First-principles data

Q: What does r2SCAN give for NiRh<sub>9</sub>Ir<sub>2</sub> in P4/mmm, No. 123?
A: The net moment is 0.00 μB/atom.

Task: estimate the r2SCAN+U result for α-CaCr<sub>2</sub>O<sub>4</sub>.
Answer: net moment 0.00 μB/atom

Task: estimate the r2SCAN+U result for MnSn<sub>2</sub>O<sub>6</sub> in P4<sub>2</sub>/mnm, No. 136.
Answer: net moment 0.33 μB/atom

Task: estimate the r2SCAN result for LaCoZn2 in Cmcm.
Answer: net moment 0.00 μB/atom

Q: What does r2SCAN give for Nb<sub>6</sub>VAl in Cmmm, No. 65?
A: The net moment is 0.17 μB/atom.

Q: What does r2SCAN give for Mg2FeNi5B2 in P4/mbm?
A: The net moment is 0.41 μB/atom.

Q: What does r2SCAN give for Mn<sub>5</sub>Ge<sub>2</sub> in Ibam, No. 72?
A: The net moment is 0.34 μB/atom.
In experiments on Mn5Ge2 (κ, low-temperature phase), the saturation moment per atom is 0.14 μB (100 K, N-type ferrimagnet, compensation point 395 K).

Task: estimate the r2SCAN result for YNi<sub>6</sub>Pd<sub>6</sub> in Immm, No. 71.
Answer: net moment 0.42 μB/atom